When a Ga dopant on a Si site in WSi$_2$ [I4/mmm] (chemical potentials bounded by the elemental phases or spontaneous vacancy formation, competing compounds not considered) is calculated with r2SCAN (remark: not checked against measurements; may not be converged with the cell's size), the solution energy (W-rich, Ga from bulk Ga) is -0.07 eV and the solution energy (Si-rich, Ga from bulk Ga) is 0.39 eV.

We ran r2SCAN+rVV10 on r2SCAN geometries on interstitial Mn in amorphous Si$_2$N$_2$O (charge q = +2, E$_F$ − E$_{VBM}$ = E$_g$/2, mean of the per-cell minimum-energy sites) (remark: not checked against measurements; a learned potential made the glass; the guest binds to a flaw of the glass in some cells) and found that its solution energy (against bulk Mn) is 1.49 eV and its solution energy (against a free Mn atom) is -1.96 eV.

When a Hf dopant on a Ta site in TaN [P$\bar{6}$m2] (chemical potentials bounded by the elemental phases or spontaneous vacancy formation, competing compounds not considered) is calculated with optB86b-vdW on r2SCAN geometries (remark: not checked against measurements), the solution energy (Ta-rich, Hf from bulk Hf) is -0.36 eV and the solution energy (N-rich, Hf from bulk Hf) is -3.03 eV.

We ran rev-vdW-DF2 on r2SCAN+rVV10 geometries on one H2O molecule in amorphous SnO2 (at one cell's lowest site, centred 2.3 Å from the nearest atom of the undisturbed glass, closest contact H to O 1.38 Å) (remark: not checked against measurements; a learned potential made the glass; for the intact gas, which may also react with the glass) and found that its solution energy (from the free gas, negative if bound) is -0.88 eV.

We ran RPBE on r2SCAN geometries on Nb at an interstitial site in MoSi$_2$ [I4/mmm] (remark: not checked against measurements; may not be converged with the cell's size; it pushes an atom of Mo off its site) and found that its solution energy (against bulk Nb) is 6.70 eV.

When a K dopant on an Al site in Ta$_2$AlC [P6$_3$/mmc] is calculated with optB86b-vdW on r2SCAN geometries (remark: not checked against measurements), the solution energy (against bulk K and bulk Al) is 5.44 eV.

When interstitial Ti in amorphous Mo$_2$C (initially placed in the largest voids and relaxed, averaged over sites) is calculated with PBEsol on r2SCAN geometries (remark: not checked against measurements; a learned potential made the glass), the solution energy (against bulk Ti) is -0.17 eV.

When interstitial La in amorphous Ru$_{46}$W$_{28}$N$_{26}$ (initially placed in the largest voids and relaxed, averaged over sites) is calculated with PBEsol on r2SCAN geometries (remark: not checked against measurements; a learned potential made the glass; an estimate, as the glass settled further at some sites), the solution energy (against bulk La) is -2.02 eV.

We ran r2SCAN on an extra Co atom in silicon-rich hydrogenated amorphous silicon nitride (SiN:H) with 13% H (charge +2, Fermi level at mid-gap, mean over cells' lowest sites) (remark: not checked against measurements; the glass is a bond-switching model; charge or spin leaves the guest in some cells; the glass settled further in some cells) and found that its solution energy (against bulk Co) is 3.16 eV and its solution energy (against a free Co atom) is -1.46 eV.

We ran rev-vdW-DF2 on r2SCAN+rVV10 geometries on one H2 molecule in amorphous ZrSiO4 (at one cell's lowest site, centred 2.55 Å from the nearest atom of the undisturbed glass, closest contact H to O 2.43 Å) (remark: not checked against measurements; a learned potential made the glass) and found that its solution energy (from the free gas, negative if bound) is -0.04 eV.

When interstitial Au in amorphous La$_2$O$_3$ (charge q = +1, E$_F$ − E$_{VBM}$ = E$_g$/2, mean of the per-cell minimum-energy sites) is calculated with r2SCAN+rVV10 on r2SCAN geometries (remark: not checked against measurements; a learned potential made the glass; the glass settled further in some cells), the solution energy (against bulk Au) is 0.90 eV and the solution energy (against a free Au atom) is -2.92 eV.

When Ru on Si's site in NiSi2 [Fm-3m] (rich limits set by the pure elements or spontaneous vacancies, ignoring other compounds) is calculated with PBEsol on r2SCAN geometries (remark: not checked against measurements), the solution energy (Ni-rich, Ru from bulk Ru) is -0.61 eV and the solution energy (Si-rich, Ru from bulk Ru) is 0.07 eV.

When Ru on Si's site in TiSi2 [Cmcm] (the lowest of the inequivalent sites) is calculated with RPBE on r2SCAN geometries (remark: not checked against measurements), the solution energy (against bulk Ru and bulk Si) is -0.07 eV.

We ran r2SCAN on interstitial Ni in amorphous TiO$_2$ (charge q = +3, E$_F$ − E$_{VBM}$ = E$_g$/2, mean of the per-cell minimum-energy sites) (remark: not checked against measurements; a learned potential made the glass) and found that its solution energy (against bulk Ni) is -0.99 eV and its solution energy (against a free Ni atom) is -5.58 eV.

We ran HSE06 on r2SCAN geometries on an extra Ni atom in amorphous SiOₓ with x = 1.75 (charge 0, mean over cells' lowest sites) (remark: not checked against measurements; the glass is a bond-switching model) and found that its solution energy (against a free Ni atom) is -1.39 eV.

We ran r2SCAN on Sn on W's site in W [Pm-3n] (the lowest of the inequivalent sites) (remark: not checked against measurements) and found that its solution energy (against bulk Sn) is 1.60 eV.

We ran RPBE on r2SCAN geometries on Fe at an interstitial site in MoC [P$\bar{6}$m2] (remark: not checked against measurements) and found that its solution energy (against bulk Fe) is 5.50 eV.

When an Y dopant on an Al site in CuAl$_2$ [I4/mcm] (chemical potentials bounded by the elemental phases or spontaneous vacancy formation, competing compounds not considered) is calculated with RPBE on r2SCAN geometries (remark: not checked against measurements), the solution energy (Cu-rich, Y from bulk Y) is -0.85 eV and the solution energy (Al-rich, Y from bulk Y) is -0.63 eV.

We ran RPBE on r2SCAN geometries on a Sb dopant on a N site in Ti$_2$CN [I4$_1$/amd] (alloy with ordered site occupancies) (remark: not checked against measurements) and found that its solution energy (against bulk Sb and N2) is 8.90 eV.

When a Re dopant on a Si site in Mo$_3$Si [Pm$\bar{3}$n] (chemical potentials bounded by the elemental phases or spontaneous vacancy formation, competing compounds not considered) is calculated with PBEsol on r2SCAN geometries (remark: not checked against measurements), the solution energy (Mo-rich, Re from bulk Re) is 0.70 eV and the solution energy (Si-rich, Re from bulk Re) is 2.18 eV.

When one N2 molecule in amorphous Ga2O3 (at one cell's lowest site, centred 2.56 Å from the nearest atom of the undisturbed glass, closest contact N to O 2.57 Å) is calculated with r2SCAN on r2SCAN+rVV10 geometries (remark: not checked against measurements; a learned potential made the glass), the solution energy (from the free gas, negative if bound) is 0.53 eV.

We ran rev-vdW-DF2 on r2SCAN+rVV10 geometries on one Kr atom in amorphous La$_2$Si$_2$O$_7$ network (lowest-energy interstitial site of one cell, centre 1.35 Å from the nearest pristine host atom, shortest contact with the host Kr···O 3.02 Å) (remark: not checked against measurements; a learned potential made the glass; bonds of the glass change; counted from a lower form of the glass) and found that its solution energy (from the free gas, negative if bound) is 0.44 eV.

When interstitial Bi in amorphous Ta$_{50}$N$_{32}$O$_{18}$ (initially placed in the largest voids and relaxed, averaged over sites) is calculated with RPBE on r2SCAN geometries (remark: not checked against measurements; a learned potential made the glass), the solution energy (against bulk Bi) is 2.57 eV.

When F at an interstitial site in Au [Fm$\bar{3}$m] (energetically preferred site, F with 4 neighboring Au, referenced to F$_2$ gas) is calculated with RPBE on rescaled r2SCAN geometries (remark: not checked against measurements), the solution energy (without zero-point energy) is 0.19 eV and the solution energy (with zero-point energy from r2SCAN) is 0.21 eV.